First-principles data

When an Al atom (in CH3Al; bonded to C, and to 3 F of the surface) of reacted AlHMe2 (split into CH3Al (on F) and CH4 (with no bond to the surface)) on monoclinic HfO2 (-111) surface after fluorination (18.3 × 10¹⁴ F atoms/cm²) (coverage 0.76 × 10¹⁴ cm⁻²) is calculated with r2SCAN+rVV10 (remark: the surface is metastable, as it has a lower form; other products may be lower), the bond length Al-C is 1.91 Å, the shortest bond length Al-F (to the surface) is 1.73 Å, the longest bond length Al-F (to the surface) is 1.77 Å and the height above the adsorbate-free surface's top heavy atom is 0.6 Å.